Calculated properties

Task: estimate the PBEsol result for I substituting for Se in a sheet of SnSeTe (25% I).
Answer: density of states within about 0.4 eV of the Fermi level 0.331 states/eV per atom

Q: What does SCAN give for monoclinic Sn3Si2Ge3 [Cm]?
A: The density of states within about 0.4 eV of the Fermi level is 0.143 states/eV per atom and the energy of mixing from Sn3Ge5 and Sn3Si5 in the Cm structure is 5.046 meV/atom.

Task: estimate the PBEsol result for Zr substituting for Ti (site 6 of 7) in Ti7C3N4 [R3m] (4.76% Zr).
Answer: density of states within about 0.4 eV of the Fermi level 0.305 states/eV per atom

Q: What does PBEsol give for a W atom occupying a Zr lattice site (WZr) in monoclinic Zr2Hf3N5 [C2/m] (1 in every 6 substituted)?
A: The density of states within about 0.4 eV of the Fermi level is 0.318 states/eV per atom.

Task: estimate the PBE result for trigonal Ni3TiAs4 [P-3m1].
Answer: density of states within about 0.4 eV of the Fermi level 0.509 states/eV per atom

Task: estimate the LAK result for Ru [Fm-3m].
Answer: density of states within about 0.4 eV of the Fermi level 1.087 states/eV per atom

Q: What does PBEsol give for a neutral B interstitial in Zr5Al2C3 [C2/m] (30-atom cell)?
A: The density of states within about 0.4 eV of the Fermi level is 0.303 states/eV per atom.

Q: What does r2SCAN give for Sb substituting for Ir in WIrO4 [I41md] (12.5% Sb)?
A: The density of states within about 0.4 eV of the Fermi level is 0.439 states/eV per atom.

Task: estimate the PBEsol result for a neutral Al antisite on the Cu site (AlCu) in orthorhombic Al4CuAu [Cccm] (36-atom supercell).
Answer: density of states within about 0.4 eV of the Fermi level 0.327 states/eV per atom

Task: estimate the PBEsol result for Ga2AlN2As [P3m1].
Answer: density of states within about 0.4 eV of the Fermi level 0.175 states/eV per atom

Q: What does PBE give for a Pt atom occupying a Co lattice site (PtCo) (site 2 of 2) in orthorhombic NiCo3Si8 [Pmmm] (1 in every 6 substituted)?
A: The density of states within about 0.4 eV of the Fermi level is 0.229 states/eV per atom.

Q: What does rev-vdW-DF2 give for WHfMo2Se8 [Pmm2]?
A: The density of states within about 0.4 eV of the Fermi level is 0.328 states/eV per atom and the energy of mixing from WMo3Se8 and WHf3Se8 in the Pmm2 structure is 38.44 meV/atom.

Task: estimate the LAK result for monoclinic B2NAs [C2/m] (at a (010) biaxial strain of +3%, indices referred to the ordered structure's axes).
Answer: density of states within about 0.4 eV of the Fermi level 0.108 states/eV per atom

Task: estimate the PBE+D3(BJ) result for a S atom occupying a Se lattice site (SSe) in CdI2-type PtSe2 (1 in every 18 substituted).
Answer: density of states within about 0.4 eV of the Fermi level 0.256 states/eV per atom

Task: estimate the PBE result for tetragonal GaCu6Ti [P4/mmm].
Answer: density of states within about 0.4 eV of the Fermi level 0.654 states/eV per atom

Task: estimate the PBE result for a neutral Hf vacancy (VHf) (site 2 of 3) in tetragonal Al12Hf3Sc [P4mm] (32-atom supercell).
Answer: density of states within about 0.4 eV of the Fermi level 0.329 states/eV per atom

Q: What does PBE+D3(BJ) give for an As atom occupying a S lattice site (AsS) (site 2 of 8) in trigonal NbSn2TiS8 [P3m1] (12.5% As-doped)?
A: The density of states within about 0.4 eV of the Fermi level is 0.341 states/eV per atom.

Task: estimate the LDA result for a Na atom occupying a Sr lattice site (NaSr) in tetragonal RuTiSr2O6 [P4/mmm] (1 in every 8 substituted).
Answer: density of states within about 0.4 eV of the Fermi level 0.350 states/eV per atom

Task: estimate the PBE result for a neutral Y vacancy (VY) in cubic Laves phase Ir2Y (24-atom supercell) (remark: doubtful: the average over energy may be far from the value at the Fermi level itself, and can even change the other way).
Answer: density of states within about 0.4 eV of the Fermi level 0.765 states/eV per atom

Task: estimate the PBEsol result for Ti3Ni3CdSi2 [Amm2].
Answer: density of states within about 0.4 eV of the Fermi level 0.667 states/eV per atom

Q: What does PBEsol give for hexagonal CoRh [P-6m2]?
A: The density of states within about 0.4 eV of the Fermi level is 1.232 states/eV per atom, the spin polarisation near the Fermi level is -6.60 % and the largest spin moment on one atom is 1.880 μB.

Task: estimate the LDA result for RuCuAl4 [R-3m].
Answer: density of states within about 0.4 eV of the Fermi level 0.388 states/eV per atom

Task: estimate the r2SCAN result for a neutral Ge antisite on the Fe site (GeFe) in L12 Fe3Ge (32-atom supercell).
Answer: density of states within about 0.4 eV of the Fermi level 0.508 states/eV per atom, spin polarisation near the Fermi level -15.93 %, net spin moment of the cell 59.63 μB and largest spin moment on one atom 2.745 μB

Task: estimate the r2SCAN result for a Sb atom occupying a Mo lattice site (SbMo) in hexagonal MoTiN2 [P-6m2] (25% Sb-doped).
Answer: density of states within about 0.4 eV of the Fermi level 0.380 states/eV per atom

Task: estimate the PBEsol result for a N atom occupying a C lattice site (NC) in orthorhombic Si3C2Ge [Imm2] (25% N-doped).
Answer: density of states within about 0.4 eV of the Fermi level 0.159 states/eV per atom

Q: What does r2SCAN give for WMoPt2 [Pmm2]?
A: The density of states within about 0.4 eV of the Fermi level is 0.591 states/eV per atom.

Task: estimate the r2SCAN result for CuSe2 [Pnnm].
Answer: density of states within about 0.4 eV of the Fermi level 0.462 states/eV per atom

Q: What does PBE+D3(BJ) give for a P atom occupying a Se lattice site (PSe) (site 1 of 3) in trigonal PtSnSSe3 [P3m1] (1 in every 12 substituted)?
A: The density of states within about 0.4 eV of the Fermi level is 0.232 states/eV per atom.

Q: What does r2SCAN give for a neutral Ag-on-Al antisite (next to 3 Ag and 9 Al) in AgAl6 [C2/m] (28-atom cell)?
A: The density of states within about 0.4 eV of the Fermi level is 0.385 states/eV per atom.

Q: What does PBEsol give for a Hf atom occupying a Lu lattice site (HfLu) in rock-salt BiLu [Fm-3m] (12.5% Hf-doped)?
A: The density of states within about 0.4 eV of the Fermi level is 0.249 states/eV per atom.

Q: What does r2SCAN give for a neutral As vacancy in Nb2AsP [Imm2] (under +2% of biaxial strain in the (001) plane ({001} on the underlying tetragonal axes), 36-atom cell)?
A: The density of states within about 0.4 eV of the Fermi level is 0.379 states/eV per atom.

Task: estimate the PBE result for a neutral Re antisite on the W site (ReW) in tetragonal ReWO6 [P4/mmm] (32-atom supercell).
Answer: density of states within about 0.4 eV of the Fermi level 0.202 states/eV per atom